Relaxed structures from a DFT study of Nb on Ga's site in GaAl7N8 (Cm)

They can include metastable forms and reference structures, such as a clean host or a free molecule. Learned potentials proposed many of the starting structures, and made any amorphous part.

A periodic cell (Al28Ga3N32Nb, charge -2), relaxed in HSE06 with forces of up to 0.12 eV/Å left:
64
Lattice="-5.0094 -6.2314 -5.3961 5.0094 -6.2314 5.3961 -5.0098 -6.2314 5.3975" pbc="T T T"
Al -5.036 -7.833 -2.65
Al -2.533 -6.231 -1.853
Al -7.53 -9.387 -1.779
N -4.381 -9.377 -1.797
Al -2.492 -9.339 -1.806
N -4.44 -6.231 -1.798
Al -2.492 -3.122 -1.806
Nb -9.465 -12.462 0.005
Al -4.967 -12.462 0.002
N -1.884 -12.462 0.012
N -6.951 -9.353 0.011
Ga -5.013 -9.389 0.012
N -1.918 -9.327 -0.006
Al -0.025 -9.304 0.013
Al -5.006 -6.231 0.009
N -1.985 -6.231 -0.021
Ga -0.032 -6.231 -0.014
Al -0.025 -3.157 0.013
N -1.918 -3.134 -0.006
Al -7.557 -10.931 0.916
N -4.345 -10.939 0.94
Al -2.428 -10.925 0.902
N -4.407 -7.785 0.886
Al -2.518 -7.789 0.904
N 0.611 -7.776 0.905
Al -2.518 -4.672 0.904
N 0.611 -4.685 0.905
N 0.611 -10.637 1.064
N 0.611 -1.824 1.064
N -6.879 -14.018 2.712
Al -4.989 -14.016 2.698
N -1.92 -14.038 2.743
N -6.879 -10.906 2.712
Al -4.989 -10.908 2.698
N -1.92 -10.886 2.743
Al -0.027 -10.86 2.746
Al -5.026 -7.797 2.663
N -1.865 -7.8 2.679
Al 0.027 -7.782 2.698
N -1.865 -4.661 2.679
Al 0.027 -4.679 2.698
N -4.34 -6.231 3.296
N -4.424 -15.586 3.601
N -4.381 -12.462 3.566
Al -2.487 -12.462 3.609
N -4.424 -9.338 3.601
Al -2.521 -9.306 3.618
N 0.628 -9.316 3.6
Al -2.486 -6.23 3.576
N 0.642 -6.231 3.589
Al 2.563 -6.23 3.634
N -1.9 -12.462 5.411
N -1.942 -9.34 5.407
Ga -0.003 -9.304 5.408
N -1.823 -6.231 5.366
Al -2.51 -14.027 6.298
Al -2.51 -10.897 6.298
N 0.603 -10.908 6.282
Al -2.547 -7.762 6.312
N 0.664 -7.753 6.336
Al 2.582 -7.767 6.298
N -1.91 -14.029 8.087
N -1.91 -10.895 8.087
Al -0.017 -10.896 8.059

A periodic cell (Al28Ga3N32Nb, charge -4, net moment 4 μB), relaxed in HSE06 with forces of up to 0.18 eV/Å left:
64
Lattice="-5.0094 -6.2314 -5.3961 5.0094 -6.2314 5.3961 -5.0098 -6.2314 5.3975" pbc="T T T"
Al -5.016 -7.745 -2.762
Al -7.523 -9.392 -1.82
N -4.395 -9.321 -1.825
Al -2.514 -9.344 -1.813
Al -2.525 -6.248 -1.786
Al -2.53 -3.161 -1.825
N -4.419 -6.244 -1.75
N -6.943 -9.369 -0.055
N -6.731 -12.474 0.024
N -2.547 -12.461 0.041
Al -0.03 -9.456 -0.026
Ga -5.016 -9.297 0.014
N -1.962 -9.306 0.008
N -1.984 -6.242 0.016
Ga -0.034 -6.234 -0.018
N -1.965 -3.178 -0.002
Al -0.033 -3.015 -0.031
N 0.567 -7.841 0.832
N 0.582 -4.632 0.844
Al -7.428 -10.935 0.894
Al -2.531 -10.871 0.924
Al -2.544 -4.701 0.94
N -4.439 -10.847 0.964
N 0.773 -10.765 0.986
Al -2.554 -7.779 0.952
N -4.445 -7.739 0.991
N 0.774 -1.702 0.986
Al -0.011 -10.974 2.631
Al -5.004 -14.052 2.714
N -1.925 -14.057 2.724
N -6.884 -14.011 2.737
N -6.888 -10.951 2.734
Al -5.008 -10.884 2.717
N -1.927 -10.884 2.727
N -1.816 -7.834 2.68
Al 0.069 -7.836 2.652
Al 0.069 -4.651 2.657
N -1.809 -4.644 2.668
Al -5.11 -7.668 2.914
N -4.39 -12.469 3.541
N -4.054 -6.214 3.458
N 0.597 -6.245 3.484
N -4.407 -15.59 3.587
Al -2.497 -12.47 3.566
N 0.599 -9.401 3.57
N -4.409 -9.349 3.592
Al -2.52 -9.321 3.587
Al 2.628 -6.281 3.564
Al -2.276 -6.235 3.61
Nb 4.689 -6.25 5.328
N -1.936 -12.474 5.374
Al -0.021 -12.476 5.443
N -1.936 -9.353 5.36
Ga -0.008 -9.405 5.402
Al 0.309 -6.237 5.387
Al -2.562 -14.074 6.221
Al -2.545 -10.886 6.246
Al -2.415 -7.778 6.294
Al 2.49 -7.834 6.31
N 0.573 -10.966 6.368
N 0.579 -7.86 6.358
N -2.035 -14.141 7.969
N -1.98 -10.853 8.008
Al -0.044 -11.008 8.241

A periodic cell (Al28Ga3N32Nb, charge -3, net moment 5 μB), relaxed in HSE06 with forces of up to 0.12 eV/Å left:
64
Lattice="-5.0094 -6.2314 -5.3961 5.0094 -6.2314 5.3961 -5.0098 -6.2314 5.3975" pbc="T T T"
Al -5.012 -7.745 -2.756
Al -7.522 -9.373 -1.8
N -4.395 -9.338 -1.837
Al -2.508 -9.347 -1.808
N -4.408 -6.241 -1.75
Al -2.514 -6.241 -1.787
Al -2.508 -3.135 -1.808
Al -0.019 -9.458 -0.017
N -6.936 -9.354 -0.024
Ga -5.007 -9.328 -0.006
N -1.949 -9.315 0.005
Al -5.017 -6.241 0.036
N -1.969 -6.241 0.017
Ga -0.019 -6.241 -0.008
N -1.949 -3.167 0.005
Al -0.019 -3.025 -0.017
Al -7.427 -10.928 0.907
Al -2.514 -10.892 0.909
N -4.425 -7.764 0.947
Al -2.535 -7.789 0.928
N 0.589 -7.843 0.862
Al -2.536 -4.694 0.928
N 0.589 -4.639 0.862
N -4.431 -10.878 0.957
N 0.782 -10.766 0.999
N 0.782 -1.717 0.999
Al -0.003 -10.968 2.64
N -1.922 -14.054 2.725
N -6.877 -14.014 2.738
Al -4.996 -14.042 2.719
N -6.876 -10.93 2.738
Al -4.996 -10.903 2.719
N -1.922 -10.891 2.725
N -1.864 -7.826 2.688
Al 0.017 -7.834 2.655
N -1.864 -4.656 2.688
Al 0.017 -4.649 2.655
Al -5.028 -7.76 2.787
N -4.207 -6.241 3.416
N 0.553 -6.241 3.484
Al 2.479 -6.241 3.542
N -4.403 -15.583 3.592
N -4.38 -12.473 3.555
Al -2.486 -12.472 3.58
N -4.403 -9.362 3.592
N 0.614 -9.375 3.56
Al -2.513 -9.341 3.596
Al -2.395 -6.241 3.602
N -1.921 -12.473 5.39
N -1.926 -9.36 5.372
Ga 0.002 -9.386 5.39
N -1.774 -6.241 5.399
Al 0.225 -6.241 5.382
N 2.525 -6.241 5.373
Nb 4.72 -6.241 5.387
Al -2.533 -14.053 6.261
Al -2.533 -10.892 6.261
N 0.584 -10.95 6.343
Al -2.418 -7.786 6.303
Al 2.495 -7.822 6.305
N 0.579 -7.836 6.353
N -1.946 -14.053 8.043
N -1.946 -10.892 8.043
Al -0.019 -10.954 8.183

A periodic cell (Al28Ga3N32Nb, charge -1, net moment 1 μB), relaxed in HSE06 with forces of up to 0.15 eV/Å left:
64
Lattice="-5.0094 -6.2314 -5.3961 5.0094 -6.2314 5.3961 -5.0098 -6.2314 5.3975" pbc="T T T"
Al -5.029 -7.828 -2.663
Al -7.52 -9.366 -1.791
N -4.377 -9.37 -1.81
Al -2.485 -9.348 -1.796
N -4.428 -6.231 -1.815
Al -2.522 -6.231 -1.83
Al -2.485 -3.113 -1.796
N -1.901 -12.462 0.02
Ga -5.006 -9.369 0.005
N -6.947 -9.343 0.003
N -1.915 -9.336 0.001
Al -0.021 -9.284 0.001
Al -5 -6.231 -0.002
N -1.973 -6.23 -0.01
Ga -0.02 -6.231 -0.013
Al -0.021 -3.177 0.001
N -1.915 -3.125 0.001
Nb -9.567 -12.462 0.074
Al -7.516 -10.889 0.948
N -4.379 -10.943 0.928
Al -2.459 -10.924 0.902
N -4.397 -7.773 0.891
Al -2.508 -7.793 0.903
N 0.62 -7.778 0.911
Al -2.509 -4.668 0.903
N 0.62 -4.683 0.911
N 0.638 -10.648 1.025
N 0.638 -1.813 1.025
N -6.879 -14.02 2.723
Al -4.986 -14.018 2.702
N -1.912 -14.035 2.723
N -6.879 -10.904 2.723
Al -4.985 -10.906 2.702
N -1.911 -10.889 2.724
Al -0.019 -10.864 2.734
Al -5.021 -7.791 2.665
N -1.871 -7.803 2.687
Al 0.027 -7.782 2.697
N -1.871 -4.658 2.687
Al 0.026 -4.68 2.697
N -4.337 -6.231 3.356
Al -2.477 -6.23 3.542
N -4.416 -15.587 3.598
N -4.375 -12.462 3.561
Al -2.479 -12.462 3.6
N -4.416 -9.337 3.598
Al -2.511 -9.326 3.605
N 0.633 -9.322 3.586
N 0.619 -6.23 3.602
Al 2.548 -6.23 3.633
N -1.892 -12.462 5.399
N -1.938 -9.349 5.399
Ga 0.003 -9.324 5.401
N -1.932 -6.231 5.371
Al 0 -6.231 5.397
Al -2.499 -14.014 6.298
Al -2.499 -10.91 6.298
N 0.612 -10.92 6.287
Al -2.507 -7.803 6.344
Al 2.55 -7.768 6.298
N 0.63 -7.75 6.324
N -1.906 -14.022 8.094
N -1.906 -10.902 8.094
Al -0.012 -10.902 8.061

A periodic cell (Al28Ga3N32Nb, charge +2), relaxed in DD-RSH-CAM:
64
Lattice="-5.0094 -6.2314 -5.3961 5.0094 -6.2314 5.3961 -5.0098 -6.2314 5.3975" pbc="T T T"
Al -5.019 -7.802 -2.635
N -4.379 -9.353 -1.839
Al -2.486 -9.346 -1.804
N -4.414 -6.229 -1.81
Al -2.505 -6.23 -1.803
Al -2.486 -3.113 -1.804
N -6.955 -12.461 0.003
Al -5.008 -12.461 0.002
N -6.964 -9.343 -0.003
Ga -5.007 -9.345 -0.009
N -1.901 -9.347 0.001
Al -5.005 -6.23 0.001
N -1.953 -6.23 -0.006
Ga -0.002 -6.229 -0.004
N -1.901 -3.113 0.001
Al -7.443 -10.881 0.919
N -4.398 -10.939 0.917
Al -2.523 -10.854 0.933
N 0.612 -10.868 0.917
N -4.391 -7.757 0.911
Al -2.499 -7.781 0.898
N 0.619 -7.814 0.925
Al -2.499 -4.679 0.898
N 0.619 -4.645 0.925
N 0.612 -1.592 0.918
N -6.905 -14.018 2.703
Al -5.001 -14.006 2.704
N -1.896 -14.025 2.701
N -6.905 -10.905 2.703
Al -5.001 -10.916 2.705
N -1.896 -10.897 2.701
Al -5.02 -7.834 2.655
N -1.899 -7.793 2.696
Al 0.005 -7.792 2.696
N -1.899 -4.667 2.696
Al 0.005 -4.668 2.697
Al -0.01 -10.889 2.761
Al 2.476 -6.229 3.537
N -4.417 -15.579 3.595
Al -2.511 -15.582 3.594
N -4.382 -12.461 3.56
Al -2.491 -12.461 3.601
N -4.416 -9.344 3.594
Al -2.511 -9.34 3.595
N 0.63 -9.338 3.557
N -4.387 -6.229 3.555
Al -2.42 -6.23 3.567
N 0.59 -6.23 3.602
Al -5.019 -15.513 5.376
N -1.899 -12.461 5.395
Al -5.019 -9.409 5.376
N -1.954 -9.348 5.394
Ga 0.002 -9.345 5.387
Nb -4.961 -6.232 5.395
N 3.119 -6.229 5.395
Al -2.499 -14.01 6.292
Al -2.499 -10.912 6.292
N 0.618 -10.935 6.306
Al -2.434 -7.809 6.315
N 0.612 -7.752 6.313
Al 2.487 -7.837 6.329
Al -0.011 -10.857 8.05
N -1.896 -14.014 8.096
N -1.896 -10.908 8.096

A periodic cell (Al28Ga3N32Nb, charge +1, net moment 1 μB), relaxed in DD-RSH-CAM:
64
Lattice="-5.0094 -6.2314 -5.3961 5.0094 -6.2314 5.3961 -5.0098 -6.2314 5.3975" pbc="T T T"
Al -5.016 -7.818 -2.658
N -4.377 -9.361 -1.835
Al -2.484 -9.352 -1.801
N -4.418 -6.23 -1.826
Al -2.509 -6.23 -1.807
Al -2.485 -3.107 -1.799
Nb -9.876 -12.45 0.046
N -6.992 -12.461 0.006
Al -5.019 -12.462 0.003
N -1.928 -12.457 0.014
N -6.961 -9.336 -0.005
Ga -5.007 -9.347 -0.009
N -1.909 -9.345 0.002
Al -5.001 -6.231 -0.007
N -1.959 -6.229 -0.008
N -1.909 -3.112 0.003
Al -7.465 -10.864 0.927
N -4.409 -10.938 0.918
Al -2.517 -10.888 0.919
N 0.617 -10.781 0.945
N -4.394 -7.76 0.9
Al -2.504 -7.786 0.898
N 0.619 -7.799 0.92
Al -2.503 -4.672 0.898
N 0.619 -4.66 0.92
N 0.627 -1.677 0.935
N -6.903 -14.02 2.708
Al -5.001 -14.013 2.701
N -1.898 -14.028 2.703
N -6.904 -10.903 2.708
Al -5.001 -10.911 2.702
N -1.9 -10.894 2.704
Al -0.01 -10.873 2.749
Al -5.016 -7.805 2.661
N -1.888 -7.798 2.691
Al 0.011 -7.786 2.696
N -1.889 -4.662 2.691
Al 0.011 -4.674 2.695
N -4.354 -6.238 3.488
Al -2.449 -6.231 3.548
N -4.419 -15.582 3.591
Al -2.512 -15.583 3.591
N -4.381 -12.462 3.555
Al -2.486 -12.462 3.596
N -4.42 -9.344 3.59
Al -2.514 -9.339 3.593
N 0.632 -9.33 3.565
N 0.586 -6.23 3.604
Al 2.497 -6.228 3.589
Al -5.024 -15.507 5.38
Ga -5.015 -12.461 5.389
N -1.895 -12.462 5.392
Al -5.022 -9.411 5.381
N -1.949 -9.356 5.392
Ga 0.003 -9.344 5.391
Al -2.499 -14.005 6.296
Al -2.498 -10.917 6.295
N 0.616 -10.934 6.298
Al -2.459 -7.828 6.323
N 0.602 -7.753 6.315
Al 2.496 -7.798 6.314
N -1.9 -14.011 8.096
N -1.898 -10.912 8.095
Al -0.005 -10.892 8.059

A periodic cell (Al28Ga3N32Nb, net moment 2 μB), relaxed in DD-RSH-CAM with forces of up to 0.18 eV/Å left:
64
Lattice="-5.0094 -6.2314 -5.3961 5.0094 -6.2314 5.3961 -5.0098 -6.2314 5.3975" pbc="T T T"
Al -5.021 -7.824 -2.66
N -4.376 -9.368 -1.822
Al -2.484 -9.352 -1.796
N -4.418 -6.23 -1.82
Al -2.511 -6.23 -1.809
Al -2.484 -3.107 -1.797
N -7.028 -12.461 0.002
Al -5.039 -12.461 0.008
Ga -5.007 -9.357 -0.005
N -6.956 -9.332 -0.009
N -1.908 -9.347 0.003
Al -0.01 -9.301 0.009
Al -5.001 -6.23 -0.011
N -1.966 -6.23 -0.004
Ga -0.011 -6.23 -0.007
Al -0.01 -3.158 0.009
N -1.908 -3.112 0.003
Al -7.493 -10.85 0.94
N -4.412 -10.943 0.927
Al -2.499 -10.912 0.902
N -4.393 -7.767 0.887
Al -2.504 -7.795 0.897
N 0.619 -7.793 0.916
Al -2.504 -4.664 0.896
N 0.618 -4.667 0.916
N 0.648 -10.73 1.003
N 0.647 -1.729 1.004
Al -5.02 -7.801 2.648
N -6.893 -14.019 2.719
Al -4.997 -14.017 2.71
N -1.908 -14.027 2.706
N -6.893 -10.903 2.719
Al -4.997 -10.905 2.709
N -1.907 -10.895 2.707
Al -0.011 -10.867 2.736
N -1.882 -7.803 2.686
Al 0.015 -7.786 2.695
N -1.883 -4.656 2.686
Al 0.014 -4.674 2.695
N -4.346 -6.229 3.384
Al -2.465 -6.23 3.527
N -4.42 -15.59 3.6
Al -2.514 -15.584 3.591
N -4.379 -12.461 3.559
Al -2.483 -12.461 3.595
N -4.419 -9.333 3.6
Al -2.514 -9.338 3.591
N 0.634 -9.322 3.575
N 0.576 -6.23 3.607
Al 2.5 -6.23 3.604
N -1.895 -12.461 5.392
N -1.946 -9.358 5.388
Ga 0.002 -9.334 5.391
Nb -4.769 -6.23 5.391
N 3.037 -6.229 5.396
Al -2.502 -14.006 6.293
Al -2.502 -10.917 6.293
N 0.616 -10.924 6.283
Al -2.485 -7.84 6.335
Al 2.51 -7.778 6.298
N 0.597 -7.748 6.324
Al -0.011 -10.89 8.044
N -1.906 -14.015 8.088
N -1.907 -10.907 8.088

A periodic cell (Al28Ga3N32Nb, charge -1, net moment 3 μB), relaxed in DD-RSH-CAM with forces of up to 0.17 eV/Å left:
64
Lattice="-5.0094 -6.2314 -5.3961 5.0094 -6.2314 5.3961 -5.0098 -6.2314 5.3975" pbc="T T T"
Al -5.005 -7.797 -2.694
N -4.389 -9.357 -1.837
Al -2.498 -9.342 -1.81
N -4.424 -6.222 -1.792
Al -2.521 -6.219 -1.803
Al -2.491 -3.098 -1.79
Al -5.012 -12.454 -0.006
N -6.966 -12.446 -0.008
N -6.958 -9.329 -0.013
Ga -5.017 -9.346 -0.022
N -1.939 -9.327 -0.006
N -1.975 -6.217 -0.001
Ga -0.017 -6.237 -0.012
N -1.915 -3.105 0.007
Al -0.002 -3.118 0.012
Al -7.479 -10.865 0.938
N -4.432 -10.922 0.929
Al -2.528 -10.89 0.887
N -4.402 -7.766 0.875
Al -2.51 -7.784 0.892
N 0.603 -7.816 0.892
Al -2.526 -4.656 0.906
N 0.603 -4.659 0.898
N 0.635 -1.682 0.979
N 0.7 -10.724 1.066
Al -5.007 -7.81 2.638
N -6.912 -14.001 2.709
Al -5.014 -13.999 2.701
N -1.897 -14.011 2.697
N -6.89 -10.894 2.732
Al -5.006 -10.897 2.712
N -1.901 -10.89 2.692
N -1.877 -7.808 2.675
Al 0.009 -7.797 2.672
Al 0.004 -4.661 2.675
N -1.887 -4.648 2.685
Al 0.008 -10.864 2.753
N -4.294 -6.277 3.345
Al -2.449 -6.235 3.539
Al -2.51 -15.564 3.582
N -4.392 -15.528 3.566
Al -2.486 -12.455 3.584
N -4.382 -12.448 3.552
N -4.421 -9.338 3.591
Al -2.517 -9.333 3.581
N 0.628 -9.311 3.597
N 0.555 -6.226 3.572
Al 2.466 -6.208 3.582
Nb -5.004 -18.537 5.29
Al -5.026 -15.628 5.365
N -1.912 -12.454 5.387
Al -0.005 -12.448 5.407
N -1.968 -9.339 5.378
Ga -0.021 -9.332 5.414
N 2.884 -6.242 5.395
Al -2.521 -14.011 6.284
Al -2.518 -10.898 6.28
N 0.592 -10.915 6.316
Al -2.523 -7.793 6.309
Al 2.473 -7.792 6.308
N 0.576 -7.745 6.324
N -1.908 -14.005 8.087
N -1.94 -10.893 8.065
Al -0.021 -10.899 8.147

A periodic cell (Al28Ga3N32Nb, charge -2), relaxed in DD-RSH-CAM with forces of up to 0.12 eV/Å left:
64
Lattice="-5.0094 -6.2314 -5.3961 5.0094 -6.2314 5.3961 -5.0098 -6.2314 5.3975" pbc="T T T"
Al -5.033 -7.834 -2.654
Al -7.53 -9.383 -1.78
N -4.379 -9.377 -1.799
Al -2.491 -9.34 -1.806
N -4.438 -6.231 -1.799
Al -2.532 -6.231 -1.849
Al -2.491 -3.121 -1.805
Nb -9.463 -12.462 0.006
Al -4.969 -12.462 0.003
N -1.907 -12.462 0.011
N -6.953 -9.35 0.009
Ga -5.011 -9.386 0.011
N -1.918 -9.327 -0.004
Al -0.022 -9.307 0.017
Al -5.005 -6.231 0.008
N -1.983 -6.231 -0.018
Ga -0.027 -6.231 -0.012
Al -0.022 -3.154 0.017
N -1.918 -3.134 -0.004
Al -7.555 -10.926 0.916
N -4.352 -10.939 0.942
Al -2.434 -10.926 0.901
N -4.406 -7.782 0.887
Al -2.518 -7.789 0.904
N 0.612 -7.778 0.907
Al -2.518 -4.672 0.904
N 0.612 -4.683 0.907
N 0.619 -10.635 1.064
N 0.619 -1.826 1.064
N -6.88 -14.018 2.714
Al -4.99 -14.016 2.699
N -1.917 -14.037 2.74
N -6.88 -10.906 2.714
Al -4.99 -10.908 2.699
N -1.917 -10.887 2.74
Al -0.024 -10.859 2.742
Al -5.024 -7.793 2.664
N -1.866 -7.802 2.68
Al 0.026 -7.784 2.698
N -1.866 -4.659 2.68
Al 0.026 -4.677 2.698
N -4.333 -6.231 3.295
N -4.424 -15.585 3.601
N -4.38 -12.462 3.564
Al -2.486 -12.462 3.606
N -4.424 -9.339 3.601
Al -2.52 -9.309 3.616
N 0.63 -9.316 3.597
Al -2.485 -6.23 3.574
N 0.636 -6.231 3.588
Al 2.557 -6.23 3.633
N -1.9 -12.462 5.41
N -1.943 -9.342 5.405
Ga -0.002 -9.307 5.407
N -1.827 -6.231 5.368
Al -2.51 -14.027 6.298
Al -2.51 -10.897 6.298
N 0.604 -10.911 6.283
Al -2.545 -7.767 6.312
N 0.658 -7.753 6.338
Al 2.575 -7.766 6.297
N -1.909 -14.028 8.087
N -1.909 -10.896 8.087
Al -0.014 -10.9 8.06

A periodic cell (Al28Ga3N32Nb, charge -3, net moment 5 μB), relaxed in DD-RSH-CAM with forces of up to 0.12 eV/Å left:
64
Lattice="-5.0094 -6.2314 -5.3961 5.0094 -6.2314 5.3961 -5.0098 -6.2314 5.3975" pbc="T T T"
Al -5.01 -7.749 -2.754
Al -7.522 -9.371 -1.8
N -4.394 -9.342 -1.836
Al -2.507 -9.349 -1.808
N -4.407 -6.241 -1.753
Al -2.514 -6.241 -1.787
Al -2.507 -3.133 -1.808
Al -0.016 -9.454 -0.015
N -6.937 -9.353 -0.024
Ga -5.006 -9.33 -0.006
N -1.949 -9.317 0.006
Al -5.015 -6.241 0.035
N -1.969 -6.241 0.016
Ga -0.015 -6.241 -0.008
N -1.949 -3.165 0.006
Al -0.016 -3.028 -0.015
Al -7.433 -10.926 0.908
Al -2.518 -10.895 0.908
N -4.423 -7.764 0.943
Al -2.534 -7.789 0.927
N 0.59 -7.842 0.866
Al -2.534 -4.693 0.927
N 0.59 -4.64 0.865
N -4.431 -10.881 0.958
N 0.78 -10.758 1.003
N 0.78 -1.724 1.003
Al -0.001 -10.965 2.642
N -1.922 -14.053 2.724
N -6.876 -14.016 2.739
Al -4.996 -14.042 2.718
N -6.876 -10.929 2.739
Al -4.996 -10.903 2.718
N -1.922 -10.891 2.724
N -1.865 -7.826 2.688
Al 0.015 -7.832 2.655
N -1.865 -4.656 2.688
Al 0.015 -4.65 2.655
Al -5.025 -7.76 2.783
N -4.208 -6.241 3.407
N 0.552 -6.241 3.487
Al 2.476 -6.241 3.545
N -4.403 -15.583 3.591
N -4.379 -12.473 3.553
Al -2.486 -12.472 3.579
N -4.403 -9.363 3.592
N 0.616 -9.371 3.56
Al -2.513 -9.342 3.596
Al -2.4 -6.241 3.6
N -1.921 -12.473 5.388
N -1.928 -9.361 5.372
Ga 0.003 -9.384 5.391
N -1.781 -6.241 5.399
Al 0.22 -6.241 5.384
N 2.524 -6.241 5.373
Nb 4.724 -6.241 5.387
Al -2.532 -14.053 6.263
N 0.586 -10.95 6.34
Al -2.532 -10.893 6.263
Al -2.423 -7.788 6.304
Al 2.492 -7.819 6.304
N 0.579 -7.833 6.354
N -1.944 -14.05 8.043
N -1.944 -10.895 8.043
Al -0.015 -10.954 8.179

A periodic cell (Al28Ga3N32Nb, charge -4, net moment 4 μB), relaxed in DD-RSH-CAM with forces of up to 0.15 eV/Å left:
64
Lattice="-5.0094 -6.2314 -5.3961 5.0094 -6.2314 5.3961 -5.0098 -6.2314 5.3975" pbc="T T T"
Al -5.016 -7.746 -2.765
Al -7.523 -9.391 -1.818
N -4.398 -9.319 -1.827
Al -2.518 -9.342 -1.816
N -4.421 -6.243 -1.752
Al -2.527 -6.248 -1.785
Al -2.534 -3.163 -1.826
N -6.942 -9.37 -0.054
N -6.731 -12.473 0.026
N -2.546 -12.463 0.047
Al -0.03 -9.458 -0.025
Ga -5.016 -9.297 0.011
N -1.964 -9.306 0.007
N -1.982 -6.242 0.016
Ga -0.031 -6.236 -0.02
N -1.967 -3.177 -0.002
Al -0.031 -3.016 -0.026
N 0.566 -7.842 0.83
N 0.581 -4.637 0.843
Al -7.436 -10.934 0.895
Al -2.533 -10.875 0.923
Al -2.545 -4.702 0.941
N -4.44 -10.846 0.964
N 0.771 -10.761 0.989
Al -2.554 -7.778 0.952
N -4.445 -7.74 0.986
N 0.773 -1.708 0.99
Al -0.012 -10.972 2.626
Al 0.07 -7.839 2.65
N -1.925 -14.057 2.727
N -6.882 -14.009 2.736
Al -5.002 -14.048 2.714
N -6.885 -10.953 2.734
Al -5.007 -10.884 2.716
N -1.929 -10.885 2.728
N -1.813 -7.836 2.68
N -1.805 -4.642 2.67
Al 0.072 -4.649 2.656
Al -5.105 -7.66 2.909
N -4.042 -6.215 3.447
N -4.39 -12.467 3.541
N 0.596 -6.246 3.484
N -4.409 -15.588 3.586
Al -2.496 -12.471 3.571
N 0.596 -9.404 3.569
N -4.413 -9.348 3.592
Al -2.521 -9.322 3.587
Al 2.632 -6.277 3.571
Al -2.273 -6.236 3.609
Nb 4.689 -6.252 5.315
N -1.935 -12.475 5.382
Al -0.017 -12.474 5.445
N -1.934 -9.351 5.358
Ga -0.007 -9.404 5.4
Al 0.314 -6.237 5.39
Al -2.563 -14.079 6.228
Al -2.548 -10.88 6.248
Al -2.423 -7.779 6.294
Al 2.487 -7.831 6.313
N 0.572 -10.962 6.368
N 0.576 -7.861 6.359
N -2.033 -14.142 7.974
N -1.979 -10.849 8.007
Al -0.042 -11.014 8.244

A periodic cell (Al28Ga3N32Nb, charge -2, net moment 2 μB), relaxed in DD-RSH-CAM with forces of up to 0.11 eV/Å left:
64
Lattice="-5.0094 -6.2314 -5.3961 5.0094 -6.2314 5.3961 -5.0098 -6.2314 5.3975" pbc="T T T"
Al -4.988 -7.81 -2.665
Al -7.509 -9.354 -1.817
N -4.382 -9.373 -1.806
Al -2.494 -9.365 -1.795
N -4.422 -6.242 -1.757
Al -2.521 -6.242 -1.783
Al -2.497 -3.119 -1.797
N -2.225 -12.468 0.017
N -6.964 -9.364 -0.02
Ga -5.025 -9.354 0.009
N -1.946 -9.338 0.013
Al -5.017 -6.24 0.044
N -1.977 -6.24 0.017
Ga -0.019 -6.245 -0.008
N -1.936 -3.138 0.01
Al -7.494 -10.911 0.932
N -4.438 -10.926 0.943
Al -2.537 -10.898 0.903
N 0.582 -7.851 0.868
N -4.427 -7.785 0.927
Al -2.532 -7.799 0.919
Al -2.528 -4.678 0.918
N 0.591 -4.642 0.873
N 0.699 -10.8 1.053
N 0.7 -1.693 1.053
N -6.889 -14.021 2.738
Al -5 -14.017 2.714
N -1.884 -14.028 2.697
N -6.892 -10.926 2.738
Al -5.005 -10.917 2.717
N -1.888 -10.912 2.698
Al 0.021 -10.904 2.731
N -1.859 -7.826 2.684
Al 0.025 -7.823 2.659
N -1.853 -4.652 2.682
Al 0.029 -4.662 2.662
Al -5.034 -7.791 2.752
N -4.214 -6.234 3.303
N 0.564 -6.243 3.543
N -4.379 -15.545 3.569
N -4.377 -12.467 3.558
Al -2.483 -12.471 3.581
N -4.389 -9.383 3.577
Al -2.503 -9.355 3.583
N 0.623 -9.341 3.59
Al -2.398 -6.237 3.552
Al 2.495 -6.249 3.584
Al -5.031 -15.708 5.363
N -1.921 -12.474 5.388
N -1.955 -9.355 5.38
Ga -0.014 -9.357 5.406
Al -5.021 -9.263 5.378
N -1.892 -6.241 5.397
Al 0.069 -6.239 5.387
Al -2.544 -14.047 6.264
Al -2.535 -10.906 6.272
N 0.587 -10.926 6.321
Al -2.481 -7.804 6.328
N 0.575 -7.783 6.336
Al 2.48 -7.809 6.299
N -1.952 -14.048 8.044
N -1.946 -10.908 8.054
Al -0.018 -10.902 8.149
Nb -0.063 -12.494 10.593

A periodic cell (Al28Ga3N32Nb, charge -1, net moment 1 μB), relaxed in DD-RSH-CAM:
64
Lattice="-5.0094 -6.2314 -5.3961 5.0094 -6.2314 5.3961 -5.0098 -6.2314 5.3975" pbc="T T T"
Al -5.024 -7.829 -2.668
Al -7.521 -9.363 -1.791
N -4.375 -9.369 -1.812
Al -2.485 -9.351 -1.795
N -4.429 -6.231 -1.813
Al -2.523 -6.231 -1.828
Al -2.485 -3.11 -1.795
Al -5.002 -12.462 0.001
N -1.923 -12.462 0.016
Ga -5.003 -9.366 0.003
N -6.946 -9.343 0.002
N -1.913 -9.336 0.003
Al -0.016 -9.292 0.005
Al -5 -6.231 0
N -1.973 -6.231 -0.011
Ga -0.017 -6.231 -0.012
Al -0.016 -3.17 0.005
N -1.913 -3.125 0.003
Nb -9.573 -12.462 0.074
Al -7.512 -10.883 0.95
N -4.385 -10.94 0.931
Al -2.464 -10.929 0.9
N -4.398 -7.772 0.893
Al -2.511 -7.791 0.903
N 0.618 -7.781 0.911
Al -2.511 -4.67 0.903
N 0.618 -4.681 0.911
N 0.65 -10.652 1.025
N 0.65 -1.809 1.025
N -6.879 -14.021 2.726
Al -4.985 -14.017 2.703
N -1.909 -14.035 2.721
N -6.879 -10.903 2.726
Al -4.985 -10.907 2.703
N -1.909 -10.889 2.721
Al -0.015 -10.864 2.728
Al -5.018 -7.786 2.668
N -1.871 -7.803 2.687
Al 0.026 -7.787 2.695
N -1.871 -4.657 2.687
Al 0.026 -4.675 2.695
N -4.33 -6.231 3.356
Al -2.478 -6.23 3.543
N -4.416 -15.586 3.598
N -4.374 -12.462 3.561
Al -2.478 -12.462 3.597
N -4.417 -9.338 3.598
Al -2.511 -9.329 3.605
N 0.634 -9.323 3.584
N 0.608 -6.231 3.595
Al 2.54 -6.231 3.634
N -1.894 -12.462 5.399
N -1.937 -9.35 5.398
Ga 0.006 -9.327 5.399
N -1.935 -6.231 5.375
Al -2.502 -14.016 6.297
Al -2.501 -10.908 6.297
N 0.611 -10.92 6.289
Al -2.503 -7.809 6.346
N 0.624 -7.752 6.327
Al 2.545 -7.763 6.296
N -1.905 -14.02 8.091
N -1.905 -10.904 8.091
Al -0.009 -10.907 8.064
